Calculated properties

rutile NbO2 in P42/mnm; revPBE; DOS near E_F (about ±0.2 eV) 0.518 states/eV per atom
orthorhombic TaWMo2P4 in Pmm2, No. 25; r2SCAN; DOS near E_F (about ±0.2 eV) 0.414 states/eV per atom
rhombohedral Co2CuAl2 in R-3m, No. 166, -3.6% (0001) biaxial strain, out-of-plane dimension fixed; PBEsol; DOS near E_F (about ±0.2 eV) 1.101 states/eV per atom; near-E_F spin polarization -46.42 %; largest on-site spin moment 0.844 μ_B
fcc In; rev-vdW-DF2; DOS near E_F (about ±0.2 eV) 0.433 states/eV per atom; Fermi-surface average of v_F 14.46 10⁵ m/s
Al; PBEsol+SOC; DOS near E_F (about ±0.2 eV) 0.407 states/eV per atom; Fermi-surface average of v_F 14.46 10⁵ m/s
tetragonal LiZn4PBi2 in P4/mmm, No. 123, external pressure of 4.5 GPa; PBE (remark: doubtful); DOS near E_F (about ±0.2 eV) 0.145 states/eV per atom
GeBiGaS4 in I-4m2, at 0.5 GPa; PBEsol (remark: doubtful); DOS near E_F (about ±0.2 eV) 0.150 states/eV per atom
trigonal NbMoN2 in P3m1, No. 156; PBEsol; DOS near E_F (about ±0.2 eV) 0.595 states/eV per atom; Fermi-surface average of v_F 3.260 10⁵ m/s
D022 TaAl3 in I4/mmm, No. 139, -2% [110] uniaxial strain; r2SCAN; DOS near E_F (about ±0.2 eV) 0.132 states/eV per atom; E(ε) − E(0) 6.646 meV per atom; uniaxial stress (+ tensile, − compressive) -7.000 GPa
tetragonal LaAuAl3 in I4mm, No. 107; AM05; DOS near E_F (about ±0.2 eV) 0.257 states/eV per atom
orthorhombic Ti2HfCN2 in Imm2, No. 44, +1% [100] uniaxial strain; LAK; DOS near E_F (about ±0.2 eV) 0.346 states/eV per atom
orthorhombic RuPtS4 in Cmmm, No. 65; PBE; DOS near E_F (about ±0.2 eV) 0.940 states/eV per atom
L21 FeCo2Si; LAK (remark: doubtful); DOS near E_F (about ±0.2 eV) 0.146 states/eV per atom; near-E_F spin polarization 89.98 %
hexagonal NbWS2Te2 in P-6m2, No. 187, +3.6% shear, axes [11-20] and [1-100]; PBE+D3(BJ); DOS near E_F (about ±0.2 eV) 0.631 states/eV per atom; E(ε) − E(0) 3.410 meV per atom; shear stress component 1.690 GPa
hexagonal Cr3Fe3Ir2 in P-6m2, No. 187; r2SCAN+rVV10; DOS near E_F (about ±0.2 eV) 0.975 states/eV per atom
Pb3Si5 in Pmm2, -0.5% uniaxial strain along [100]; PBE; DOS near E_F (about ±0.2 eV) 0.227 states/eV per atom
tetragonal MoSnS4 in P-4m2, No. 115, keeping the HfSnS4 lattice; SCAN; DOS near E_F (about ±0.2 eV) 0.843 states/eV per atom
TiWO4 in Cmmm; PBEsol; DOS near E_F (about ±0.2 eV) 0.609 states/eV per atom
orthorhombic Au3Cu3Sn2 in Pmm2, No. 25; PBEsol; DOS near E_F (about ±0.2 eV) 0.275 states/eV per atom
trigonal VSnS3Se in P3m1, No. 156; r2SCAN+rVV10; DOS near E_F (about ±0.2 eV) 0.417 states/eV per atom; near-E_F spin polarization 75.35 %; largest on-site spin moment 1.360 μ_B
Sc4COCl4, sheet, +1.5% biaxial strain in its plane; PBE; DOS near E_F (about ±0.2 eV) 0.319 states/eV per atom
SrCd2PSb in P3m1; PBE; DOS near E_F (about ±0.2 eV) 0.030 states/eV per atom
hexagonal PdNi in P-6m2, No. 187, (10-10)-plane biaxial strain: +0.75%; SCAN; DOS near E_F (about ±0.2 eV) 1.961 states/eV per atom; Fermi-surface average of v_F 2.055 10⁵ m/s; near-E_F spin polarization -86.19 %; largest on-site spin moment 0.953 μ_B
trigonal PdAu2Sn in P3m1, No. 156, external pressure of 8 GPa; r2SCAN; DOS near E_F (about ±0.2 eV) 0.293 states/eV per atom
LuYCo4 in F-43m, spins ferromagnetic; WC; DOS near E_F (about ±0.2 eV) 1.178 states/eV per atom; near-E_F spin polarization -65.11 %; largest on-site spin moment 1.123 μ_B
MoNbSe4 in P-6m2, +1.6% biaxial strain in the (0001) plane, other dimensions held; PBE+D3(BJ); DOS near E_F (about ±0.2 eV) 0.477 states/eV per atom; E(ε) − E(0) 6.128 meV per atom; mean in-plane stress (negative in compression) 3.142 GPa
PbSiCO in P3m1; PBEsol; DOS near E_F (about ±0.2 eV) 0.451 states/eV per atom
hexagonal AgAl in P-6m2, No. 187, under uniaxial strain of +2.4% in the [0001] direction, other dimensions fixed; PBE; DOS near E_F (about ±0.2 eV) 0.273 states/eV per atom; Fermi-surface average of v_F 9.800 10⁵ m/s; uniaxial stress (+ tensile, − compressive) 3.638 GPa
cubic Mg2PtPd in Fm-3m, No. 225, -1% [111] uniaxial strain; r2SCAN; DOS near E_F (about ±0.2 eV) 0.346 states/eV per atom; Fermi-surface average of v_F 8.125 10⁵ m/s; E(ε) − E(0) 0.952 meV per atom; uniaxial stress (+ tensile, − compressive) -1.960 GPa
tetragonal ZnSnS2 in P4mm, No. 99, external pressure of 1 GPa; LDA (remark: doubtful); DOS near E_F (about ±0.2 eV) 0.234 states/eV per atom
monoclinic Pd3Co2NiSi3 in Pm, No. 6, keeping the Pd3Pt2NiSi3 lattice; LDA; DOS near E_F (about ±0.2 eV) 0.707 states/eV per atom; near-E_F spin polarization -35.06 %; largest on-site spin moment 0.854 μ_B
SrPbSn2Se6 in P4/mmm; PBE; DOS near E_F (about ±0.2 eV) 0.423 states/eV per atom